First-principles data

We ran HSE06 on Pt migration by the interstitial mechanism in TiO2 (I41/amd) (anatase, charge +2) and found that its 3D migration barrier is 1.74 eV. When Si interstitial migration in garnet Y3Al5O12 (q = +4) is calculated with HSE06, the 3D migration barrier is 1.97 eV.